C16H11BrO (space group P21/c) (at 1.5 GPa) was studied in HSE06+D3, where its lattice parameter a equals 8.860 Å, its length of lattice vector b equals 7.864 Å, its lattice constant c equals 17.06 Å, its mass density equals 1.791 g cm⁻³, its mean NN distance equals 1.175 Å and its shortest center-to-vertex distance in the O coordination polyhedron equals 1.214 Å. Within r2SCAN meta-GGA, Ag3Pt2Sc2Hf (space group Amm2) is found to have a lattice parameter a of 3.260 Å, a length of lattice vector b of 12.64 Å, a lattice constant c of 7.323 Å, a mass density of 10.81 g cm⁻³, a mean NN distance of 2.765 Å and a shortest center-to-vertex distance in the Hf coordination polyhedron of 2.716 Å. Pd5AuSn3 (space group P63/mcm) (at 2.5 GPa) was studied in r2SCAN meta-GGA, where its lattice parameter a equals 7.917 Å, its lattice constant c equals 5.595 Å, its mass density equals 11.87 g cm⁻³, its mean NN distance equals 2.678 Å, its shortest center-to-vertex distance in the Pd coordination polyhedron equals 2.622 Å and its first-shell Pd bond distance (max.) equals 3.104 Å. rhombohedral S (biaxially strained by +2.25% in the (0001) plane) was studied in HSE06+D3, where its lattice parameter a equals 11.17 Å, its lattice constant c equals 4.478 Å, its mass density equals 1.982 g cm⁻³, its mean NN distance equals 2.045 Å, its shortest center-to-vertex distance in the S coordination polyhedron equals 2.045 Å and its first-shell S bond distance (max.) equals 2.045 Å. Experimentally, unstrained S (epsilon rhombohedral (S6 rings), R-3) has a density of 2.14 g/cm³. Experimentally, unstrained S (rhombohedral S6, R-3) has a = 10.818, c = 4.28 Å (hexagonal axes).